DFT results

Task: estimate the RPBE//rev-vdW-DF2 result for the reaction Ir(EtCp)(cod)* + O* → Ir(cyclo[C(CH2CH2)CHCHCHCH])(cod)* + OH* on Ir(100) (cod: 1,5-cyclooctadiene) (remark: a lower path, on which other bonds change too, may exist).
Answer: activation barrier from the separately adsorbed reactants 1.35 eV

Q: What does r2SCAN+rVV10 give for the reaction O-H* + Si3H8 → O-SiH2(SiH3)* + SiH4 (first ligand exchange) on amorphous SiO2 with 4.1 OH per nm² (1.45 nm² cell) (remark: one patch of a glass that a learned potential made)?
A: The zero-point correction to the activation barrier (from the adsorbed state) is -0.08 eV, the zero-point correction to the transition-state energy (relative to the separated reactants) is -0.03 eV, the zero-point correction to the adsorption energy before reaction is 0.05 eV and the zero-point correction to the reaction energy (from the separated reactants to the separated products) is -0.05 eV.

Task: estimate the harmonic transition-state theory on RPBE//rev-vdW-DF2 result for the reaction SiH3CH3* → SiH2CH3* + H* on Si-terminated PtSi(011) (axes b < a < c) precovered with 17.7 Pt per nm² (1.58 nm² cell) (remark: an adsorbed state may be short-lived; it may split as it lands; no saddle was found on the path; the reactant is unbound in this method, so this means little).
Answer: log10 of the forward rate constant in s⁻¹ (200 °C) 13.0, log10 of the forward rate constant in s⁻¹ (300 °C) 13.1 and log10 of the forward rate constant in s⁻¹ (400 °C) 13.1

Q: What does rev-vdW-DF2 give for an ordered monolayer of the alcohol C8H18O (R-OH → RO* + H*, R = octyl, H* on a surface anion) on pristine AlN(10-10) (3.24 molecules per nm², 1 per cell)?
A: The number of gauche bonds in the tails is 0 per cell, the mean number of bonds to the surface is 1 per molecule and the bond length from the molecule's O to the surface's Al is 1.75 Å.

Q: What does rev-vdW-DF2 give for C2H5 adsorbed on ethylbenzene-precovered Mo(110) (1.7 PhEt/nm²) (1.75 nm² cell, PhEt: ethylbenzene) (remark: this method missed its lab check on clean surfaces; the search may have missed a lower arrangement of the layer; the clean surface's cell may differ in width)?
A: The change in adsorption energy from the clean surface (positive if weaker) is 0.17 eV.

Q: What does r2SCAN on HSE06 geometries give for Sc on Sn's site in rutile SnO2 (P42/mnm) (charge 0, spin 1/2, about Cs symmetry, nucleus: O with 2 Sn at 2.16 to 2.18 Å and 1 Sc at 2.26 Å, with the most spin)?
A: The quadrupole coupling eQVzz/h of ¹⁷O is -8.54 MHz and the net spin on the atom (in its Voronoi cell) is 0.647 electrons.

Q: What does r2SCAN+rVV10 give for a parallel bilayer of Bi2Se3 in AbCaB AbCaB stacking (sites lettered from the bottom, anions in capitals)?
A: The interlayer spacing between the facing atomic planes is 3.014 Å, the interlayer shear mode of rigid layers is 9.1 cm-1 and the interlayer breathing mode of rigid layers is 19.0 cm-1.

Task: estimate the rev-vdW-DF2 result for adsorbed Si3H8 on a CoSi(100) surface terminated by cobalt and silicon and already carrying 2.6 acetylacetonate ligands per square nanometer (1.56 nm² cell, acac: acetylacetonate) (remark: this method missed its lab check on clean surfaces; an adsorbate has partly split; it may split as it lands).
Answer: adsorption energy (negative if bound) -1.45 eV

Q: What does HSE06 (relaxed in HSE06) give for an O vacancy in amorphous In2O3 (in cells of 150 atoms) (mean over sites, Fermi level at the conduction band minimum, against ½O2) (remark: a learned potential made the glass; not checked against measurements; some of its traps are shallow in r2SCAN, and may ionise in a larger cell)?
A: The formation energy (charge 0) is 3.11 eV.

Task: estimate the HSE06 result for an O vacancy near the interface of monoclinic ZrO2(001) on amorphous SiO2 (0.6 Å into the amorphous SiO2 from interface 2, at a site bonded to 1 Si + 1 Zr) (remark: one site in one model; not converged with the cell's size; this method missed its lab check; includes rebonding).
Answer: mass-weighted displacement ΔQ between the charge states (+2/0) 13.9 amu^½ Å

Q: What does r2SCAN with HSE06 band edges + a polaron self-interaction correction give for Er on Sc's site in ScAl7N8 (Cm) (an ordered alloy, with chemical potentials relative to the elements of 0 eV for Er and 0 eV for Sc) (remark: the guest's 4f shell is frozen; not checked against measurements)?
A: The formation energy with Fermi level at valence band top (charge +1) is 0.54 eV.

Q: What does DD-PBE0 on HSE06 geometries give for Ca_Ga in wurtzite gallium mononitride (P6_3mc, hexagonal) (charge +1, spin 1, about Cs symmetry, nucleus: Ga with 4 N at 1.94 to 1.95 Å, 4.68 Å from the atom with the most spin, mean of 2 alike) (remark: the sign means little, as η is near 1)?
A: The quadrupole coupling eQVzz/h of ⁶⁹Ga is 4.85 MHz.

Task: estimate the DD-r2SCAN + one-dimensional multiphonon theory with HSE06 coupling result for interstitial H next to interstitial O in monoclinic HfO2 (P21/c) (net spin 0 μB at charge +1 and 1 μB at charge 0, in a metastable form at charge 0) (remark: a lower electronic state was found; one charge is never the lowest (negative U); from an extrapolated curve; other routes probably dominate; such values missed their lab check badly, and real capture can be far faster).
Answer: direct multiphonon capture cross-section at 300 K (electron capture at charge +1) 2.7e-14 cm²

Task: estimate the HSE06-D3(BJ)//r2SCAN+rVV10 result for the reaction Pd* + PEt3(g) → Pd(PEt3)* at a top Pd atom (originally bonded to 4 Cl) on α-PdCl2(110) (1.55 nm² cell) (remark: not checked against measurements).
Answer: reaction energy of the ligand's uptake -1.66 eV

Q: What does HSE06 on r2SCAN geometries give for rutile GeO2 (P42/mnm) with Hf on 4.17% of the Ge sites (1.5×10²¹ cm⁻³) (periodic array of neutral dopants, at the undoped r2SCAN lattice, no spin-orbit coupling) (remark: not checked against measurements)?
A: The number of free carriers per dopant in the host's bands is 0.00, the calculated band gap of the undoped host is 3.720 eV and the calculated gap between the doped cell's filled and empty bands (at the sampled k-points) is 3.939 eV.

Task: estimate the dielectric-dependent range-separated hybrid r2SCAN result for S adatom defect on a suspended 1T-ZrS2 monolayer (remark: one charge is never the lowest in HSE06 (negative U); such values missed their lab check).
Answer: transition level above valence band (0/-1) 2.49 eV, transition level below conduction band (0/-1) 0.37 eV, transition level above valence band (-1/-2) 2.12 eV and transition level below conduction band (-1/-2) 0.74 eV